When an O atom (bonded to 1 In, 1 Ga and 1 Zn; 3.18 Å from the defect) at an O vacancy (charge 0; the missing O was bonded to 3 In and 1 Zn; nearest metals In at 1.3 Å, In at 2.1 Å, Zn at 2.2 Å, In at 2.9 Å and Ga at 3.0 Å) in am-InGaZnO4 is calculated with DFT-r2SCAN (remark: not checked against measurements; a learned potential made the glass; with the core hole its sign may differ), the initial-state O 1s binding-energy shift (relative to its element's mean in the defect-free film) is -0.35 eV and the initial-state O 1s binding-energy shift (relative to the same atom without the defect) is 0.04 eV.

When an O atom (bonded to 1 Ga and 2 Zn; 3.00 Å from the defect) at an O vacancy holding one H (charge -1; as H on metal; the missing O was bonded to 2 In and 2 Zn; nearest metals In at 1.3 Å, In at 1.7 Å, In at 2.8 Å, Zn at 3.8 Å and Ga at 3.8 Å) in amorphous In-Ga-Zn-O (In:Ga:Zn = 3:1:2) is calculated with DFT-r2SCAN (remark: not checked against measurements; a learned potential made the glass; metals trap two of the electrons, and in HSE06 such forms are almost never as stable as charge +1; without the cell's charged background, about 0.2 eV higher per unit of positive charge; with the core hole its sign may differ), the initial-state O 1s binding-energy shift (relative to its element's mean in the defect-free film) is -0.06 eV and the initial-state O 1s binding-energy shift (relative to the same atom without the defect) is -0.40 eV.

When an O atom (neighbours Ga at 1.81 Å (which has 4 O), Ga at 1.85 Å (4 O), Ga at 1.97 Å (5 O)) in amorphous In-Ga-O with In:Ga = 1:5 (defect-free, quenched sample 1) is calculated with DFT-r2SCAN (remark: not checked against measurements; a learned potential made the glass), the initial-state O 1s binding-energy shift (relative to its element's mean in the defect-free film) is 0.19 eV.

When an O atom (bonded to 2 Ga and 1 Zn; 3.49 Å from the defect) at interstitial H (charge -1; as a hydroxyl; nearest metals Ga at 2.5 Å, Ga at 2.5 Å, Zn at 2.9 Å, Ga at 3.0 Å and Ga at 3.2 Å) in amorphous Ga-Zn-O with Ga:Zn = 2:1 is calculated with DFT-r2SCAN (remark: not checked against measurements; a learned potential made the glass; metals trap two of the electrons, and in HSE06 such forms are almost never as stable as charge +1; includes a lasting rearrangement of the glass; without the cell's charged background, about 0.2 eV higher per unit of positive charge; with the core hole its sign may differ), the initial-state O 1s binding-energy shift (relative to its element's mean in the defect-free film) is -0.76 eV and the initial-state O 1s binding-energy shift (relative to the same atom without the defect) is 0.19 eV.

We ran DFT-r2SCAN on an O atom (bonded to 3 In and 1 Zn; 2.84 Å from the defect) at an O vacancy holding one H (charge +1; as H on metal; the missing O was bonded to 3 In and 1 Zn; nearest metals Zn at 2.1 Å, In at 2.1 Å, In at 2.6 Å, In at 3.1 Å and In at 3.2 Å) in amorphous In-Zn oxide (In:Zn = 1:2) (remark: not checked against measurements; a learned potential made the glass; without the cell's charged background, about 0.2 eV higher per unit of positive charge; with the core hole its sign may differ) and found that its initial-state O 1s binding-energy shift (relative to its element's mean in the defect-free film) is 0.22 eV and its initial-state O 1s binding-energy shift (relative to the same atom without the defect) is 0.05 eV.

We ran DFT-r2SCAN on an O atom (bonded to 2 In and 2 Zn; 2.68 Å from the defect) at an O vacancy (charge 0; the missing O was bonded to 2 In, 1 Ga and 1 Zn; nearest metals Zn at 1.4 Å, In at 2.3 Å, In at 2.4 Å, Ga at 2.4 Å and Zn at 3.5 Å) in amorphous In-Ga-Zn oxide (In:Ga:Zn = 2:1:1) (remark: not checked against measurements; a learned potential made the glass; it may ionize in a larger cell; with the core hole its sign may differ) and found that its initial-state O 1s binding-energy shift (relative to its element's mean in the defect-free film) is 0.19 eV and its initial-state O 1s binding-energy shift (relative to the same atom without the defect) is 0.46 eV.

When an O atom (bonded to 3 In; 2.77 Å from the defect) at an O vacancy (charge 0; the missing O was bonded to 2 In and 2 Ga; nearest metals Ga at 1.5 Å, Ga at 1.9 Å, In at 2.4 Å, In at 2.5 Å and Zn at 3.5 Å) in amorphous In-Ga-Zn-O (In:Ga:Zn = 4:2:3) is calculated with DFT-r2SCAN (remark: not checked against measurements; a learned potential made the glass; it may ionize in a larger cell; with the core hole its sign may differ), the initial-state O 1s binding-energy shift (relative to its element's mean in the defect-free film) is 0.02 eV and the initial-state O 1s binding-energy shift (relative to the same atom without the defect) is 0.10 eV.

When an O atom (bonded to 1 In and 3 Zn; 2.71 Å from the defect) at an O vacancy holding one H (charge -1; as H on metal; the missing O was bonded to 1 In, 1 Ga and 2 Zn; nearest metals Zn at 2.0 Å, Ga at 2.0 Å, In at 2.1 Å, Zn at 2.3 Å and Zn at 3.4 Å) in amorphous In-Ga-Zn-O (In:Ga:Zn = 1:1:2) is calculated with DFT-r2SCAN (remark: not checked against measurements; a learned potential made the glass; it may ionize in a larger cell; metals trap two of the electrons, and in HSE06 such forms are almost never as stable as charge +1; without the cell's charged background, about 0.2 eV higher per unit of positive charge; with the core hole its sign may differ), the initial-state O 1s binding-energy shift (relative to its element's mean in the defect-free film) is -0.24 eV and the initial-state O 1s binding-energy shift (relative to the same atom without the defect) is -0.06 eV.

When an O atom (bonded to 2 Ga and 2 Zn; 2.95 Å from the defect) at an O vacancy holding one H (charge -1; as H on metal; the missing O was bonded to 2 Ga and 2 Zn; nearest metals Ga at 1.8 Å, Zn at 2.6 Å, Zn at 2.8 Å, Zn at 3.3 Å and Zn at 3.4 Å) in amorphous Ga-Zn-O with Ga:Zn = 1:2 is calculated with DFT-r2SCAN (remark: not checked against measurements; a learned potential made the glass; metals trap two of the electrons, and in HSE06 such forms are almost never as stable as charge +1; includes a lasting rearrangement of the glass; without the cell's charged background, about 0.2 eV higher per unit of positive charge; with the core hole its sign may differ), the initial-state O 1s binding-energy shift (relative to its element's mean in the defect-free film) is 0.67 eV and the initial-state O 1s binding-energy shift (relative to the same atom without the defect) is -0.21 eV.

We ran DFT-r2SCAN on an O atom (bonded to 1 In, 1 Ga and 2 Zn; 2.77 Å from the defect) at an O vacancy holding one H (charge +1; as H on metal; the missing O was bonded to 1 In, 1 Ga and 1 Zn; nearest metals Ga at 1.6 Å, Zn at 2.0 Å, In at 2.4 Å, Zn at 3.5 Å and Zn at 3.7 Å) in amorphous In-Ga-Zn-O (In:Ga:Zn = 2:1:2) (remark: not checked against measurements; a learned potential made the glass; without the cell's charged background, about 0.2 eV higher per unit of positive charge; with the core hole its sign may differ) and found that its initial-state O 1s binding-energy shift (relative to its element's mean in the defect-free film) is 0.44 eV and its initial-state O 1s binding-energy shift (relative to the same atom without the defect) is 0.23 eV.

When an O atom (bonded to 3 In and 1 Zn; 3.48 Å from the defect) at an O vacancy (charge +2; the missing O was bonded to 2 In and 2 Zn; nearest metals Zn at 2.1 Å, In at 2.3 Å, In at 2.5 Å, Zn at 3.0 Å and Zn at 3.1 Å) in amorphous In-Zn-O with In:Zn = 1:1 is calculated with DFT-r2SCAN (remark: not checked against measurements; a learned potential made the glass; without the cell's charged background, about 0.2 eV higher per unit of positive charge; with the core hole its sign may differ), the initial-state O 1s binding-energy shift (relative to its element's mean in the defect-free film) is 0.75 eV and the initial-state O 1s binding-energy shift (relative to the same atom without the defect) is 0.16 eV.

We ran DFT-r2SCAN on an O atom (bonded to 4 In; 3.67 Å from the defect) at interstitial H (charge +1; as a hydroxyl; nearest metals In at 2.7 Å, In at 2.7 Å, In at 2.9 Å, Ga at 2.9 Å and In at 3.0 Å) in amorphous In-Ga-O with In:Ga = 1:1 (remark: not checked against measurements; a learned potential made the glass; without the cell's charged background, about 0.2 eV higher per unit of positive charge; with the core hole its sign may differ) and found that its initial-state O 1s binding-energy shift (relative to its element's mean in the defect-free film) is 0.10 eV and its initial-state O 1s binding-energy shift (relative to the same atom without the defect) is -0.01 eV.

When an O atom (bonded to 1 In and 2 Zn; 3.60 Å from the defect) at interstitial H (charge -1; as a hydroxyl; nearest metals Zn at 2.1 Å, In at 2.4 Å, Zn at 2.5 Å, Zn at 2.6 Å and Zn at 2.9 Å) in amorphous In-Ga-Zn oxide (In:Ga:Zn = 5:1:6) is calculated with DFT-r2SCAN (remark: not checked against measurements; a learned potential made the glass; the structure isn't a minimum in HSE06; it may ionize in a larger cell; metals trap two of the electrons, and in HSE06 such forms are almost never as stable as charge +1; includes a lasting rearrangement of the glass; without the cell's charged background, about 0.2 eV higher per unit of positive charge; with the core hole its sign may differ), the initial-state O 1s binding-energy shift (relative to its element's mean in the defect-free film) is -0.23 eV and the initial-state O 1s binding-energy shift (relative to the same atom without the defect) is -0.10 eV.

When an O atom (bonded to 2 In and 2 Ga; 3.35 Å from the defect) at an O vacancy (charge +2; the missing O was bonded to 2 In and 2 Ga; nearest metals Ga at 2.2 Å, In at 2.3 Å, In at 2.5 Å, Ga at 2.8 Å and Zn at 3.3 Å) in amorphous In-Ga-Zn-O (In:Ga:Zn = 4:1:1) is calculated with DFT-r2SCAN (remark: not checked against measurements; a learned potential made the glass; includes a lasting rearrangement of the glass; without the cell's charged background, about 0.2 eV higher per unit of positive charge; with the core hole its sign may differ), the initial-state O 1s binding-energy shift (relative to its element's mean in the defect-free film) is 0.21 eV and the initial-state O 1s binding-energy shift (relative to the same atom without the defect) is 0.15 eV.

We ran DFT-r2SCAN on an O atom (bonded to 1 In, 2 Ga and 1 Zn; 3.34 Å from the defect) at interstitial H (charge -1; as a hydroxyl; nearest metals Ga at 2.4 Å, In at 2.4 Å, Zn at 2.5 Å, Zn at 2.7 Å and In at 3.1 Å) in amorphous In-Ga-Zn-O (In:Ga:Zn = 2:2:1) (remark: not checked against measurements; a learned potential made the glass; metals trap two of the electrons, and in HSE06 such forms are almost never as stable as charge +1; includes a lasting rearrangement of the glass; without the cell's charged background, about 0.2 eV higher per unit of positive charge; with the core hole its sign may differ) and found that its initial-state O 1s binding-energy shift (relative to its element's mean in the defect-free film) is 0.32 eV and its initial-state O 1s binding-energy shift (relative to the same atom without the defect) is -0.22 eV.

When an O atom (bonded to 4 Zn; 3.30 Å from the defect) at an O vacancy (charge +2; the missing O was bonded to 1 Ga and 3 Zn; nearest metals Ga at 2.1 Å, Zn at 2.4 Å, Zn at 2.4 Å, Zn at 2.6 Å and Zn at 2.9 Å) in amorphous In-Ga-Zn-O (In:Ga:Zn = 1:3:6) is calculated with DFT-r2SCAN (remark: not checked against measurements; a learned potential made the glass; includes a lasting rearrangement of the glass; without the cell's charged background, about 0.2 eV higher per unit of positive charge; with the core hole its sign may differ), the initial-state O 1s binding-energy shift (relative to its element's mean in the defect-free film) is 0.37 eV and the initial-state O 1s binding-energy shift (relative to the same atom without the defect) is 0.62 eV.

When an O atom (bonded to 3 In; 2.54 Å from the defect) at an O vacancy holding one H (charge -1; as H on metal; the missing O was bonded to 4 In; nearest metals Ga at 1.6 Å, In at 2.2 Å, In at 2.3 Å, In at 2.6 Å and In at 3.7 Å) in amorphous In-Ga-O with In:Ga = 3:1 is calculated with DFT-r2SCAN (remark: not checked against measurements; a learned potential made the glass; it may ionize in a larger cell; metals trap two of the electrons, and in HSE06 such forms are almost never as stable as charge +1; without the cell's charged background, about 0.2 eV higher per unit of positive charge; with the core hole its sign may differ), the initial-state O 1s binding-energy shift (relative to its element's mean in the defect-free film) is 0.00 eV and the initial-state O 1s binding-energy shift (relative to the same atom without the defect) is 0.30 eV.

When an O atom (bonded to 2 In and 2 Ga; 2.39 Å from the defect) at an O vacancy (charge 0; the missing O was bonded to 1 In, 1 Ga and 2 Zn; nearest metals Ga at 1.5 Å, Zn at 1.5 Å, Zn at 2.3 Å, In at 2.7 Å and Ga at 3.4 Å) in amorphous In-Ga-Zn oxide (In:Ga:Zn = 1:3:2) is calculated with DFT-r2SCAN (remark: not checked against measurements; a learned potential made the glass; with the core hole its sign may differ), the initial-state O 1s binding-energy shift (relative to its element's mean in the defect-free film) is 0.39 eV and the initial-state O 1s binding-energy shift (relative to the same atom without the defect) is -0.01 eV.

When an O atom (bonded to 3 In and 1 Ga; 3.84 Å from the defect) at an O vacancy holding one H (charge +1; as H on metal; the missing O was bonded to 2 In and 2 Zn; nearest metals Zn at 2.0 Å, In at 2.1 Å, In at 2.4 Å, Zn at 2.6 Å and Zn at 3.1 Å) in amorphous In-Ga-Zn-O (In:Ga:Zn = 3:1:1) is calculated with DFT-r2SCAN (remark: not checked against measurements; a learned potential made the glass; without the cell's charged background, about 0.2 eV higher per unit of positive charge; with the core hole its sign may differ), the initial-state O 1s binding-energy shift (relative to its element's mean in the defect-free film) is 0.28 eV and the initial-state O 1s binding-energy shift (relative to the same atom without the defect) is 0.00 eV.